With r²SCAN ΔSCF on r²SCAN+rVV10 geometries, we obtain for a surface In atom (bonded to 4 F and 2 O; 1.3 Å below the surface's top heavy atom) of bixbyite-phase In2O3 (111) surface after fluorination (10.1 × 10¹⁴ F atoms/cm²) (remark: its lab check passed, but had no case like this; one of several forms of this termination; its calibration, in a metal, may not carry over) a core-level In 3d5/2 binding energy (from the vacuum level, calibrated to one measured line) of 451.68 eV.
With r²SCAN ΔSCF on r²SCAN+rVV10 geometries, we obtain for a surface In atom (bonded to 4 O, and to C of the adsorbate; 1.3 Å below the adsorbate-free surface's top heavy atom) beside intact adsorbed MgCp2 on a-InGaZnO4 with OH coverage of 6.9 nm⁻² (coverage 0.86 per nm²) (remark: its lab check passed, but had no case like this; one small patch, and a learned potential made the glass; the surface is metastable, as it has a lower form; partly dissociated, with a bond stretched by over 18%; its calibration, in a metal, may not carry over; a bond of the surface opens) a core-level In 3d5/2 binding energy (from the vacuum level of the adsorbate-free surface, calibrated to one measured line) of 449.35 eV.